First-principles data

Compound	Case	Method	Remark	Site-averaged absolute value of C_Q for ¹⁷O (all O sites) [MHz]	Mean abs(C_Q) of ¹⁷O (70 sites, O–metal CN = 3) [MHz]	Mean abs(C_Q) of ¹⁷O (26 sites, O–metal CN = 4) [MHz]
InGaZnO4 in a low-density amorphous state at 4.75 g/cm³	96 O atoms, pristine structure from quench run 3	LAK on r²SCAN geometries	such values missed their lab check; a learned potential made the glass	4.02	4.53	2.64